{"compound": "aurostibite (AuSb2)", "method": "GGA-PBEsol", "density of states within about 0.4 eV of the Fermi energy [states/eV per atom]": 0.435}
{"compound": "MoWS2Se2", "space_group": "Cm, #8", "system": "atomically thin sheet, 1-layer slab", "method": "PBE+D3(BJ)", "remark": "doubtful", "CBM depth below vacuum [eV]": 3.57}
{"compound": "MgNaF3", "space_group": "Pnma, #62", "system": "neutral F vacancy (4-fold site), 40 atoms per supercell, pure elements as reference", "method": "GGA-PBEsol", "formation enthalpy [eV]": 6.66}
{"compound": "ordered W0.5Mo0.5Si2", "space_group": "C2/m, #12", "system": "(100) face, 11.7 Å thick film", "method": "LDA", "density of states within about 0.2 eV of the Fermi energy [states/eV per atom]": 0.408}
{"compound": "Sb4Se3Te3", "space_group": "C2/m", "system": "(010) surface, 8.3 Å film", "method": "WC", "calculated electronic band gap [eV]": 0.87, "experiment": "bulk Sb2Se1.5Te1.5 (alloy): optical gap 0.09 eV (optical properties)"}
{"compound": "ordered Hf0.5Zr0.5Cl4", "space_group": "P2, #3", "method": "r²SCAN", "remark": "doubtful: it includes the strain energy of another functional's geometry", "E_form [eV atom⁻¹]": -2.11}
{"compound": "PbBaO3", "space_group": "Imma, #74", "system": "N on the O site (4-fold site), 8.33% N substitution", "method": "revPBE", "remark": "doubtful: the moment doesn't fit the electron count, so bands are partly filled on this k-mesh", "calculated occupied-unoccupied gap [eV]": 0.000}
{"compound": "Ni4YB", "space_group": "P6/mmm, #191", "system": "Sc on the Y site (18-fold site), 25% Sc substitution", "method": "GGA-PBEsol", "density of states within about 0.4 eV of the Fermi energy [states/eV per atom]": 0.553}
{"compound": "NbWS3Te", "space_group": "P3m1", "system": "neutral W-on-Nb antisite, 24-atom cell, from the pure elements", "method": "PET-OMat-S (machine-learned potential)", "remark": "doubtful: it includes the strain energy of another functional's geometry", "formation enthalpy [eV]": 0.67}
{"compound": "AgSe3", "space_group": "Im-3m, #229", "method": "GGA-PBEsol", "remark": "doubtful", "density of states within about 0.4 eV of the Fermi energy [states/eV per atom]": 0.485}
{"compound": "VPBr", "space_group": "P6_3mc, #186", "system": "atomically thin sheet, number of layers: 3", "method": "PBE+D3(BJ)", "remark": "doubtful", "vacuum work function [eV]": 4.12}
{"compound": "ordered Sn0.25Si0.75", "space_group": "P-4m2, #115", "system": "neutral Li interstitial, simulation box of 32 atoms", "method": "optB88-vdW", "calculated largest gap near E_F [eV]": 0.229, "calculated occupied-unoccupied gap [eV]": 0.000}
{"compound": "Hg3SeTe2", "space_group": "I-4m2, #119", "method": "GGA-PBEsol", "E_form [eV atom⁻¹]": -0.14}
{"compound": "ordered W0.6Mo0.4", "space_group": "C2/m, #12", "system": "(110) face, 4.2 Å thick film", "method": "PBE+rVV10L", "remark": "doubtful: it includes the strain energy of another functional's geometry", "E_surf [J m⁻²]": 3.51}
{"compound": "WMoGeSi3", "space_group": "Amm2", "system": "(010) surface, 9.1 Å film", "method": "r²SCAN", "nearest-neighbor distance averaged over all atoms [Å]": 2.531, "film thickness (nucleus to nucleus) [Å]": 7.286, "minimum atomic pair distance r_min [Å]": 2.474}
{"compound": "HfZrN2", "space_group": "P4/mmm", "method": "GGA-PBEsol", "density of states within about 0.4 eV of the Fermi energy [states/eV per atom]": 0.301}